crystal  space group  observed  method  formation energy per atom [eV per atom]
calcium magnesium hafnium oxide (CaMgHf₂O₆)  R3̄  -  r²SCAN  -3.50
KBa₃Sr₄Ir₄Ta₄O₂₄  P4̄2m  -  r²SCAN  -2.61
Zr₂SnGe₂Te  Cmcm  -  r²SCAN  -0.64
Li₄Ba₆Sr₆Ag₂Sc₆Hf₃O₂₄Te₆  F222  -  r²SCAN  -2.98
yttrium zirconium carbide (Y₂ZrC₂)  P3̄m1  -  r2SCAN+rVV10  -0.64
PbO (plumbous oxide)  P6₃mc  PbO (phase not stated): formation enthalpy -217.86 kJ/mol (298 K)  r²SCAN  -0.98
Ni4In2RhRuO12  R3  -  r²SCAN  -1.23
AgPd7O12  P2/m  -  r²SCAN  -0.44
magnesium gallium tin arsenide (MgGa₂SnAs₄)  I4̄2m  -  r2SCAN+rVV10  -0.40
CoNi₂OsRhIr₂Pt₃  P4mm  -  r²SCAN  -0.06
lead hafnium titanium oxide (Pb₄HfTi₃O₁₂)  R3m  -  HSE06  -2.40
barium zirconium tin oxide (Ba₂ZrSnO₆)  P4/mmm  -  HSE06  -2.84
SnAs7  R-3m  -  r2SCAN+rVV10  -0.01
TiTa2  P42/mnm  -  r²SCAN  0.04
molybdenum silicide (Mo₂Si)  P4/nmm  -  PBEsol  -0.30
BaLaHOF₂  R3̄m  -  r2SCAN+rVV10  -3.30
strontium niobium oxide (Sr₅Nb₂O₁₀)  C2  -  r²SCAN  -3.13
Sc₄SeS₄  P1̄  -  r²SCAN  -2.17
NaSr₄GdAg₆(AsO₄)₆  P1̄  -  r²SCAN  -1.77
potassium gold hafnium oxide (K₅Au₃Hf₄O₁₂)  C2/m  -  r²SCAN  -2.43
potassium palladium telluride (K₂PdTe₂)  Immm  -  r2SCAN+rVV10  -0.93
La2AsN  R-3m  -  r2SCAN+rVV10  -1.55
Ac₃GeN  Pm3̄m  -  r²SCAN  -0.78
CeHf3O8  P1  -  r²SCAN  -3.72